First-principles data

We ran HSE06@PBE on WMoO6 [#129] and found that its computed energy band gap is 1.8 eV. When HfSnGe4Si2O16 [#12] ([001], [010] shear strain component = +4.5%) is calculated with HSE06@PBE, the computed energy band gap is 4.0 eV.